Simulation summary

cesium potassium chromium fluoride (CsKCr2F8) (P4/nmm, #129) by PBE+U → total magnetic moment per atom 0.00 μB per atom